| Formula | Space group | Functional | Result |
|---|---|---|---|
| Sr2Ni2Cu | Immm, no. 71 | DFT-r2SCAN | Sr-4d N(EF) per eV per Sr atom 0.25; Ni-3d N(EF) per eV per Ni atom 0.40; Cu-3d N(EF) per eV per Cu atom 0.098 |
| CsPdPS4 | I4/mcm | r²SCAN+rVV10 | m*_DOS (electrons) 1.5 m0; effective conduction band density of states (300 K) 4.8e+19 cm⁻³; energy separation to the next conduction band 0.43 eV; effective mass of holes 3.0 m0; valence band DOS mass 6.0 m0; valence band effective density of states Nv at 300 K 3.7e+20 cm⁻³ |
| La2Rh4SnP3 | P-4m2, no. 115 | DFT-r2SCAN | plasma energy 3.52 eV; Fermi velocity vF (rms) 3.51 ×10⁵ m/s; resistivity–mean free path product (ρλ) 14.9 ×10⁻¹⁶ Ω m²; minimum plasma frequency 2.85 eV; plasma frequency along the direction where it is highest 3.80 eV; product of resistivity and electron mean free path along the most favourable axis 13.0 ×10⁻¹⁶ Ω m² |
| LuFeTeO6 | P-31c, no. 163 | DFT-HSE06 | largest sphere-integrated Fe moment magnitude 4.06 μ_B |
| PtAs | P-3m1 | DFT-r2SCAN | nearest-neighbour Pt–As distance 2.41 Å |
| Sr4Hf3O10 | I4/mmm, no. 139 | r²SCAN+SOC | valence-band spin splitting 0.00 meV; valence-band spin-splitting coefficient α 0.00 eV Å; conduction-band spin splitting 0.00 meV; conduction band spin splitting parameter αc 0.00 eV Å |
| Ca2ZrSnN4 | P2/m | DFT-r2SCAN | energy above the convex hull 51 meV per atom; cohesive energy (E_coh) 5.17 eV/atom; mass density 5.43 g/cm^3; formation enthalpy with spin-orbit coupling -1.132 eV/atom |
| TlPO3 | P-421c | DFT-r2SCAN | ⟨V_Bader⟩(Tl) 29.1 Å3; ⟨V_Bader⟩(P) 2.9 Å3; ⟨V_Bader⟩(O) 16.2 Å3 |
| Mg6PdIn2 | P-62m | DFT-r2SCAN | 400–700 nm absorption cross section per volume of a sphere in water in the small-particle limit 9.6 μm²/μm³; 700–1350 nm absorption cross section per volume of a sphere in water in the small-particle limit 2.7 μm²/μm³ |
| Sc2HfN2 | R-3m, no. 166 | DFT-r2SCAN | mean atoms-in-molecules (AIM) charge on Sc 1.07 e; mean atoms-in-molecules (AIM) charge on Hf 2.06 e; mean atoms-in-molecules (AIM) charge on N -2.02 e |
| ScPdSn | P-62m | DFT-r2SCAN | imaginary part of the interband dielectric function at 0.5 eV 5.3; imaginary part of the interband dielectric function at 0.75 eV 18; imaginary part of the interband dielectric function at 1 eV 35; imaginary part of the interband dielectric function at 1.25 eV 28; imaginary part of the interband dielectric function at 1.5 eV 21; imaginary part of the interband dielectric function at 2 eV 22 |
| InSnTe3 | C2/m | r²SCAN+rVV10 | reflectance at a wavelength of 450 nm 50 %; reflectance at a wavelength of 550 nm 47 %; reflectance at a wavelength of 633 nm 43 %; reflectance at a wavelength of 650 nm 43 % |